Calculated properties

| Formula | Space group | Case | Method | Remark | Result |
|---|---|---|---|---|---|
| Li2Ga2SeTe3 | Fmm2 | at 4.5 GPa | MACE-MPA-0 (machine-learned potential) | - | atomic volume 23.1 Å³ per atom |
| ordered GeS0.5Se0.5 | P4/mmm | - | optB88-vdW | - | Voigt–Reuss–Hill shear modulus 43.81 GPa; Young's modulus (Voigt–Reuss–Hill average) 105.3 GPa; elastic modulus C11 114.0 GPa; elastic modulus C12 51.59 GPa; elastic modulus C13 10.53 GPa; elastic modulus C33 155.7 GPa |
| Mg2TlGa | F-43m | - | PET-OMat-S (machine-learned potential) | without LO-TO splitting | highest-frequency Γ mode without LO–TO splitting 192 cm^-1 |
| CoNiAl2 | P4/mmm | at 1.5 GPa | DFT (PBE) | without LO-TO splitting | highest-frequency Γ mode without LO–TO splitting 374 cm^-1 |